{"compound": "TaW3", "space_group": "P2/m", "method": "r²SCAN", "average Ta-site bond length (8 nearest neighbors) [Å]": 2.771}
{"compound": "Ti4In3", "space_group": "P6/mmm", "method": "rMS-RPBEl", "density of states N(E) averaged over approximately EF ± 0.2 eV [states/eV per atom]": 0.507}
{"compound": "Ga2AlAs3", "space_group": "P3m1", "system": "pressurized to 2 GPa", "method": "r²SCAN", "(V − V0)/V0 [%]": -2.506}
{"compound": "CdZn4O5", "space_group": "I-4m2", "method": "MACE-MPA-0 (machine-learned potential)", "formation energy per atom [eV per atom]": -1.47}
{"compound": "Fe4ZrSi3", "space_group": "P4/mmm", "method": "GGA-PBEsol", "elastic tensor component C33 [GPa]": 376.5, "elastic tensor component C44 [GPa]": 113.8, "ν (Hill average)": 0.280, "isotropic aggregate VP [km s⁻¹]": 7.426, "S-wave velocity of the polycrystalline material [km s⁻¹]": 4.105, "Debye characteristic temperature from elastic data [K]": 604.4}
{"compound": "Pd3WSe5", "space_group": "R3", "method": "r²SCAN", "volume per atom [Å3/atom]": 19.2}
{"compound": "vacancy-ordered double perovskite cesium hafnium bromide", "space_group": "Fm-3m", "system": "initial space group: Fm-3m", "method": "GGA-PBEsol", "εs": 7.4}
{"compound": "V2Pd", "space_group": "P4/nmm", "method": "vdW-DF-cx", "density of states N(E) averaged over approximately EF ± 0.2 eV [states/eV per atom]": 0.884}
{"compound": "Cu2InAlS2Se2", "space_group": "P1", "method": "MACE-MPA-0 (machine-learned potential)", "incompressibility [GPa]": 62}
{"compound": "LaCu4In", "space_group": "F-43m", "method": "SevenNet-0 (machine-learned potential)", "incompressibility [GPa]": 98}
{"compound": "zinc-blende gallium nitride", "space_group": "F-43m", "system": "shear strain of +3.6% between the [110] and [001] directions", "method": "BEEF-vdW", "energy relative to the unstrained structure [meV per atom]": 7.070, "shear stress [GPa]": 5.279}
{"compound": "CdZn3O4", "space_group": "R3m", "system": "-1.6% biaxial strain in the (11-20) plane", "method": "Hartree-Fock", "volume per atom [Å3/atom]": 13.0}
{"compound": "AgAl4", "space_group": "R-3m", "system": "+1% uniaxial strain parallel to [11-20]", "method": "HSEsol", "volume per atom [Å3/atom]": 16.3}
{"compound": "V2Ni3", "space_group": "I4/mmm", "method": "r²SCAN", "formation energy per atom [eV per atom]": -0.15}
{"compound": "ScRh2NiB", "space_group": "P4/mmm", "system": "+1.5% biaxial strain parallel to (110)", "method": "HSE", "lowest q = 0 optical phonon frequency ν_opt (minus sign if imaginary) [cm⁻¹]": 122.2}
{"compound": "ScNbSn", "space_group": "P4/nmm", "method": "r²SCAN", "a-axis lattice constant [Å]": 4.092, "unit-cell edge length c [Å]": 7.746, "ρ [g/cm^3]": 6.569, "mean NN distance [Å]": 2.924, "average distance from Sn to its 9 nearest neighbors [Å]": 2.945}
{"compound": "cadmium zirconate", "space_group": "Pnma", "method": "r²SCAN", "lowest q = 0 optical phonon frequency ν_opt (minus sign if imaginary) [cm⁻¹]": -27.82, "orientationally averaged electronic relative permittivity εr,∞": 4.884, "polarization-averaged long-wavelength refractive index": 2.210}
{"compound": "MgAgInGa", "space_group": "Cm", "method": "PBEsol+D3", "density of states N(E) averaged over approximately EF ± 0.2 eV [states/eV per atom]": 0.273, "Fermi velocity averaged over the Fermi surface [10⁵ m/s]": 9.945}
{"compound": "MgPt6Sn", "space_group": "P4/mmm", "method": "r²SCAN", "room-temperature resistivity [uOhm cm]": 28.5}
{"compound": "NiCu2Al3", "space_group": "P-3m1", "method": "r²SCAN", "room-temperature resistivity [uOhm cm]": 6.3}
{"compound": "W2IrNi", "space_group": "Pmm2", "method": "LDA", "formation energy per atom [eV per atom]": -0.15}
{"compound": "Zr2BTe", "space_group": "P63/mmc", "method": "r2SCAN+SOC", "volume per atom [Å3/atom]": 19.4}
{"compound": "Ba2FeH6", "space_group": "Fm-3m", "method": "WC", "remark": "doubtful", "conduction-band effective mass [mₑ]": 1.20}
{"compound": "Na2PbSnCl6", "space_group": "R3", "method": "PET-OMAD-S (machine-learned potential)", "elastic tensor component C44 [GPa]": 7.54, "ν (Hill average)": 0.404, "isotropic aggregate VP [km s⁻¹]": 2.694, "S-wave velocity of the polycrystalline material [km s⁻¹]": 1.081, "Debye characteristic temperature from elastic data [K]": 119.9}
{"compound": "MgAg2Se4", "space_group": "I41/a", "method": "HSE", "formation energy per atom [eV per atom]": -0.25}
{"compound": "yttrium niobate", "space_group": "Cmc21", "method": "GGA-PBEsol", "G_VRH [GPa]": 66.27, "VRH Young's modulus [GPa]": 164.3, "ν (Hill average)": 0.240, "isotropic aggregate VP [km s⁻¹]": 6.077, "S-wave velocity of the polycrystalline material [km s⁻¹]": 3.556}
{"compound": "AgSn2", "space_group": "Fm-3m", "method": "OFR2", "volume per atom [Å3/atom]": 24.8}
{"compound": "TiRu5Al4", "space_group": "P4/mmm", "method": "PET-MAD-S 1.6 (machine-learned potential)", "volume per atom [Å3/atom]": 13.5}
{"compound": "LaCuAlSi2", "space_group": "I4mm", "method": "BLYP", "density of states N(E) averaged over approximately EF ± 0.2 eV [states/eV per atom]": 0.295}
{"compound": "Ta3TiN2", "space_group": "P3m1", "method": "PET-OMat-S (machine-learned potential)", "remark": "without LO-TO splitting", "top zone-centre optical mode [cm⁻¹]": 562}
{"compound": "Li2ThBr6", "space_group": "P-31m", "method": "r2SCAN+D3(BJ)", "a-axis lattice constant [Å]": 6.930, "unit-cell edge length c [Å]": 6.357, "ρ [g/cm^3]": 4.555, "mean NN distance [Å]": 2.769}
{"compound": "CsVCl6", "space_group": "R-3", "method": "LDA", "remark": "without LO-TO splitting", "top zone-centre optical mode [cm⁻¹]": 354}